{"compound": "TiGeSe₄", "space_group": "Cmc2₁", "method": "r2SCAN", "band gap E_g neglecting spin-orbit coupling (r2SCAN) [eV]": 0.42}